Computed values

[r2SCAN+rVV10] clean TiN(100) surface, reaction [C6H6N]* + Ru(cymene)(chd) → [C6H6N]Ru(cymene)* + chd (Ru(cymene)(chd) = (1,3-cyclohexadiene)(p-cymene)ruthenium) at a full inhibitor layer of aniline (bound by aniline → C6H6N* + ½ H2; 4.5 per nm²), less one molecule per cell,, slab cell with a surface area of 1.78 nm² (remark: not checked against measurements; a spectator ligand has slipped on or left its metal; an unconfirmed saddle; its electronic state is in doubt): activation barrier (from the adsorbed state) = 2.67 eV
[r2SCAN+rVV10] bare copper(111), reaction AlH3(NMe3) → AlH3* + NMe3* (AlH3(NMe3) = trihydrido(trimethylamine)aluminium) at a full inhibitor layer of butanethiol (bound by BuSH → C4H9S* + ½ H2; 6.1 per nm²), less one molecule per cell,, slab cell with a surface area of 1.48 nm² (remark: not checked against measurements; a higher saddle may lie on the way; the top may be a constrained point on the way into the layer): transition-state energy (relative to the separated reactants) = -0.16 eV, shift of the transition-state energy by the inhibitor (inhibited less uninhibited surface, each at its best site) = 1.02 eV
[ωB97M-V//r2SCAN+rVV10] α-cristobalite SiO2(101) with 4.9 Cl per nm², reaction Cl* + MoOCl4 → MoOCl5* (bound by one of its O in the place of that Cl), 1.63 nm² cell (remark: r2SCAN+rVV10 missed its lab check on barriers): activation barrier (from the adsorbed state) = 1.69 eV, transition-state energy (relative to the separated reactants) = 1.15 eV
[transition-state theory on rev-vdW-DF2//r2SCAN+rVV10] O-precovered Mo(110) (θ = 0.5 ML, threefold hollows, 2×1 structure), reaction HfCp(NMe2)3 → Hf(NMe2)3* + C5H5* (HfCp(NMe2)3 = (cyclopentadienyl)tris(dimethylamido)hafnium), 1.12 nm² surface unit cell, gas-phase pressure of 10 Pa (remark: this method missed its lab check on sticking probabilities; a higher saddle may lie on the way; crowded by its periodic images; the saddle may be that of another motion; with estimated vibrations): log10 of the rate constant of the reaction from the adsorbed state in s⁻¹ (250 °C) = 4.2
[transition-state theory on rev-vdW-DF2//r2SCAN+rVV10] amorphous HfO2 with 6.7 OH per nm², reaction O-H* + ZnEt2 → O-ZnEt* + C2H6 (ZnEt2 = diethylzinc) at a full inhibitor layer of butanethiol (bound by BuSH + OH* → C4H9S* + H2O; 3.3 per nm²), 1.19 nm² cell, gas at 10 Pa (remark: not checked against measurements; one patch of a glass that a learned potential made; with estimated vibrations): log10 of the net rate per site in s⁻¹, ignoring competing reactions (150 °C) = 0.0, log10 of the net rate per site in s⁻¹, ignoring competing reactions (250 °C) = -0.3, log10 of the net rate per site in s⁻¹, ignoring competing reactions (350 °C) = -0.4
[transition-state theory on r2SCAN+rVV10] bare W(110), reaction [C6H5N]H* + Mo(NMe2)4 → [C6H5N]Mo(NMe2)3* + HNMe2 (Mo(NMe2)4 = tetrakis(dimethylamido)molybdenum) at a full inhibitor layer of aniline (bound by aniline → C6H6N* + ½ H2; 2.7 per nm²), 1.48 nm² cell, gas at 10 Pa (remark: not checked against measurements; with estimated vibrations): log10 of the prefactor of the reaction from the adsorbed state in s⁻¹ (250 °C) = 8.6, log10 of the rate constant of the reaction from the adsorbed state in s⁻¹ (250 °C) = -3.3
[optB88-vdW//r2SCAN+rVV10] bare ruthenium(0001), reaction RuO4 → RuO3* + O* at a full inhibitor layer of benzenethiol (bound by PhSH → C6H5S* + ½ H2; 1.9 per nm²), less one molecule per cell,, slab cell with a surface area of 1.57 nm² (remark: not checked against measurements; its electronic state is in doubt): reaction energy (from the separated reactants to the adsorbed products) = -4.84 eV
[transition-state theory on rev-vdW-DF2//r2SCAN+rVV10] amorphous Si3N4, surface groups: 4.3 NH2/nm² + 4.3 NH/nm², reaction [C9H21NO3Si]H* + Hf(NMe2)4 → [C9H21NO3Si]Hf(NMe2)3* + HNMe2 (Hf(NMe2)4 = tetrakis(dimethylamido)hafnium) at a full inhibitor layer of (3-aminopropyl)triethoxysilane (bound by APTES → SiC9H22NO3* + H*; 1.7 per nm²), 1.16 nm² surface unit cell, gas-phase pressure of 10 Pa (remark: not checked against measurements; an unconfirmed saddle; its edge-sharing tetrahedra may be unusually reactive; one patch of a glass that a learned potential made; the reference layer relaxed to a lower form; the slab has a lower form; with estimated vibrations): Arrhenius activation energy of the reaction from the adsorbed state (250 °C) = 0.93 eV, log10 of the rate constant of the reaction from the adsorbed state in s⁻¹ (250 °C) = 4.1, log10 of the reverse rate constant in s⁻¹ (250 °C) = 10.0, log10 of the reaction probability per collision (250 °C) = -13.5